First-principles data

HSE06 predicts that ordered BaAs₂.₅P₀.₅ [Cm] has a formation energy of -0.74 eV atom⁻¹. r2SCAN gives PdCuAsO [P4/nmm] (remark: doubtful) a formation energy of -0.36 eV atom⁻¹.